DFT results

r2SCAN predicts that the O atom (of those within 4 Å) whose 1s level changes most at an O vacancy holding two H (charge 0) in low-density non-crystalline InGaZnO₄ (mass density 5.24 g/cm³) (remark: such values missed their lab check; a learned potential made the glass; some sites include a lasting rearrangement of the glass) has a size of the quadrupole coupling C_Q of ¹⁷O (mean over 8 sites) of 3.40 MHz, a size of the quadrupole coupling C_Q of ¹⁷O (lowest of 8 sites) of 1.13 MHz, a size of the quadrupole coupling C_Q of ¹⁷O (highest of 8 sites) of 4.94 MHz and a scatter (1σ) of the size of the quadrupole coupling C_Q of ¹⁷O (over 8 sites) of 1.42 MHz.